Simulation summary

reaction Mo(CH2CHCH2)Cp(CO)2* + O* → Mo(CH2CHCH)Cp(CO)2* + OH* on Mo(110) precovered with 4.6 O per nm², 1.75 nm² of surface per periodic cell / r2SCAN+rVV10//rev-vdW-DF2 (remark: the same calculation in rev-vdW-DF2 missed its lab check on clean surfaces' barriers) / ΔE‡ from the separately adsorbed reactants: 1.63 eV
reaction Ir(EtCp)(chd)* + O* → Ir(chd)* + cyclo[C(CH2CH3)(O)CHCHCHCH]* on Ir(211), chd: 1,3-cyclohexadiene / RPBE//rev-vdW-DF2 (remark: an adsorbate's ring lies on the surface, and has nearly left its metal; a much lower path may exist; only an estimate, as no saddle converged) / ΔE‡ from the separately adsorbed reactants: 3.57 eV
MoO(OH)Br$_{2}$* + H* → MoOBr$_{2}$* + H$_{2}$O* step on the (110) facet of tetragonal-phase MoSi$_{2}$ with Mo/Si termination / RPBE//rev-vdW-DF2 (remark: the saddle is only one stage's, and another may be higher; DFT didn't follow the whole path) / ΔE‡ from the separately adsorbed reactants: 1.64 eV
the reaction Rh(acac)(cod)* + O* → Rh(cyclo[CCH2CH2CHCHCH2CH2CH])(acac)* + OH* on Rh(100), acac: acetylacetonate, cod: 1,5-cyclooctadiene / r2SCAN+rVV10//rev-vdW-DF2 (remark: the same calculation in rev-vdW-DF2 missed its lab check) / ΔE‡ from the separately adsorbed reactants: 0.54 eV
reaction Ru(acac)2(CO)2* + O* → Ru(acac)(CO)2* + CH3C(O)2CHC(CH3)O* on Ru(10-11), acac: acetylacetonate / RPBE//rev-vdW-DF2 (remark: the saddle is only one stage's, and another may be higher; the barrier may be far too high, as the path may not begin at the reactant's lowest pose; DFT didn't follow the whole path) / ΔE‡ from the separately adsorbed reactants: 1.60 eV
the reaction TaCp(NH)* + H* → Ta(NH)* + CpH* on N-terminated ε-TaN(10-11) / RPBE//rev-vdW-DF2 (remark: the saddle has no imaginary mode on a rigid slab; the surface itself rearranges; the saddle is only one stage's, and another may be higher; DFT didn't follow the whole path; the saddle is mainly another motion than the bond's breaking) / ΔE‡ from the separately adsorbed reactants: 3.82 eV
the reaction Si3H8* + Br* → SiH3SiH2SiH2* + HBr* on Si/Ti-terminated C54-TiSi2(131) (axes a < b < c) / rev-vdW-DF2 (remark: this method missed its lab check; the saddle has no imaginary mode on a rigid slab; close to its periodic image, so may depend on the cell's size) / ΔE‡ from the separately adsorbed reactants: 2.11 eV
reaction Al(CH3CH(CH2)CH3)3Br* + ZrBr3* → Al(CH3CH(CH2)CH3)2Br* + Zr(CH3CH(CH2)CH3)Br3* on Al-terminated D023-ZrAl3(110) / rev-vdW-DF2 (remark: this method missed its lab check) / ΔE‡ from the separately adsorbed reactants: 0.67 eV